Simulation summary

SiH₃CH₃ on silicon-terminated tetragonal MoSi₂(112) with a pre-existing CH₃ coverage of 6.5 per nm², 1.24 nm² cell | RPBE//rev-vdW-DF2 (remark: the same calculation in rev-vdW-DF2 missed its lab check on clean surfaces; the surface itself rearranges; the layer rearranges into a lower form than its reference; may include a further rebuilding of the surface) | chemisorption or physisorption energy (negative if bound): 0.14 eV | shift in adsorption energy vs. the clean surface (positive if weaker): 0.00 eV
atomic Br adsorbed on Al-terminated Al₃Ti(110) precovered with 8.6 Br per nm², 1.4 nm² cell | optB88-vdW//rev-vdW-DF2 (remark: the same calculation in rev-vdW-DF2 missed its lab check on clean surfaces; the surface itself rearranges; the layer rearranges into a lower form than its reference; an adsorbed state may be short-lived; the layer has a lower arrangement that the search missed; may include a further rebuilding of the surface) | chemisorption or physisorption energy (negative if bound): -1.58 eV | shift in adsorption energy vs. the clean surface (positive if weaker): 1.65 eV
Ta(NtBu)(NEt2)3 adsorbed on a free monolayer of WS2, coverage 0.72 per nm², intact | rev-vdW-DF2//r2SCAN+rVV10 (remark: not checked against measurements) | E_slab+ads − E_slab − E_ads,free: -0.98 eV
Al(Me-amd)(C₂H₅)₂ adsorption on the Al/Ru-terminated (110) surface of RuAl, Me-amd: N,N'-dimethylacetamidinate | rev-vdW-DF2 (remark: this method missed its lab check) | chemisorption or physisorption energy (negative if bound): -2.37 eV | E_form using solid Al and CH₄, NH₃ and H₂ gases as references: 3.77 eV
Si2H6 adsorbed on Mo(321) precovered with 5.4 Si per nm², 1.11 nm² cell | RPBE//rev-vdW-DF2 (remark: the same calculation in rev-vdW-DF2 missed its lab check on clean surfaces; an adsorbate has partly split; it may split as it lands) | chemisorption or physisorption energy (negative if bound): -1.81 eV
Hf(N(CH3)2)4 adsorbed on Si-terminated HfSi(210) (axes b < c < a) | rev-vdW-DF2 (remark: this method missed its lab check) | chemisorption or physisorption energy (negative if bound): -2.79 eV | E_form using solid Hf and CH₄, NH₃ and H₂ gases as references: 2.93 eV
Al(N(CH3)2)3 adsorbed on Al/Sc-terminated Al3Sc(111) precovered with 10.3 Sc per nm², 2.03 nm² cell | RPBE//rev-vdW-DF2 (remark: the same calculation in rev-vdW-DF2 missed its lab check on clean surfaces; the surface itself rearranges) | chemisorption or physisorption energy (negative if bound): -2.46 eV | shift in adsorption energy vs. the clean surface (positive if weaker): -2.14 eV
SiH₃CH₃ adsorbed on silicon-terminated NbSi₂(101̄2) after deposition of 13.7 at./nm² of silicon, 1.53 nm² cell | optB88-vdW//rev-vdW-DF2 (remark: the same calculation in rev-vdW-DF2 missed its lab check on clean surfaces; the layer has a lower arrangement that the search missed) | chemisorption or physisorption energy (negative if bound): -0.45 eV